[r2SCAN] monoclinic Ga₂O₃, H-for-O substitution, threefold-coordinated O site (two tetrahedral Ga neighbors), +1 charge state: distance from H to Ga (the 2 nearest Ga) = 1.73 Å, stretching force constant between H and Ga (the 2 nearest Ga) = 3.0 eV/Å², distance from H to Ga (the 3rd nearest Ga) = 2.47 Å, stretching force constant between H and Ga (the 3rd nearest Ga) = -0.8 eV/Å²